Simulation summary

DFT-HSE06 predicts that the Cu–N complex (Cu_i–N_O) in alpha-aluminum(III) oxide (R-3c, #167) (charge +2, spin 1, about C1 symmetry, nucleus: O with 4 Al at 1.90 to 2.09 Å and 1 Cu at 1.94 Å, 1.94 Å from the atom with the most spin, mean of 2 alike) (remark: the sign means little, as η is near 1) has a ¹⁷O quadrupole coupling constant of 2.69 MHz and a η_EFG of 0.93.
r2SCAN on HSE06 geometries gives the H–Zr complex (H_i–Zr_Hf) in baddeleyite-type hafnium(IV) oxide (charge 0, spin 1/2, about C1 symmetry, nucleus: O with 3 Hf at 2.13 to 2.21 Å and 1 Zr at 2.21 Å, 2.21 Å from the atom with the most spin) (remark: this charge is never the stable one) a ¹⁷O quadrupole coupling constant of -0.86 MHz and a net spin within the atom's Voronoi cell of 0.037 electrons.
r2SCAN on HSE06 geometries gives an Y substitutional on Zr (YZr) in baddeleyite (zirconium(IV) oxide) (charge +1, spin 1, about C1 symmetry, nucleus: O with 2 Zr at 2.12 to 2.14 Å, 1 O at 2.26 Å and 1 Y at 2.26 Å, 2.65 Å from the atom with the most spin) (remark: a lower, rearranged state exists) a ¹⁷O quadrupole coupling constant of -8.03 MHz and a net spin within the atom's Voronoi cell of 0.448 electrons.
r2SCAN on HSE06 geometries predicts that the W–La complex (WHf–LaZr) in hafnium zirconate (HfZrO4) (Pc, #7) (polar orthorhombic phase, Hf and Zr in alternate (001) planes, charge -3, spin 1, about C1 symmetry, nucleus: O with 1 Hf at 2.06 Å, 1 W at 2.11 Å, 1 Zr at 2.12 Å and 1 La at 2.65 Å, 2.11 Å from the atom with the most spin) has a ¹⁷O quadrupole coupling constant of -2.41 MHz and a net spin within the atom's Voronoi cell of 0.082 electrons.